Crystal & Space group & Functional & Small-sphere absorption in water over the 400–700 nm range [μm²/μm³] & Small-sphere absorption in water over the 700–1350 nm range [μm²/μm³] \\
\hline
tetragonal La2Pd4CuAl3 & P-4m2 & r²SCAN & 28 & 5.1 \\
orthorhombic Mg14ZrSn & Amm2 & r²SCAN & 10 & 2.5 \\
tetragonal Sc2OsTl & P4/mmm & r²SCAN & 13 & 4.0 \\
trigonal SrYNi2As2 & P-3m1 & r²SCAN & 24 & 8.8 \\
Nb2IrPd & P4/mmm & r²SCAN & 11 & 4.4 \\
tetragonal Sr4InP & P4/mmm & r²SCAN & 14 & 7.0 \\
rhombohedral Sc3Ni7Cu2 & R-3m & r²SCAN & 17 & 3.7 \\
ZrCuAu2Zn2 & P-3m1 & r²SCAN & 19 & 5.2 \\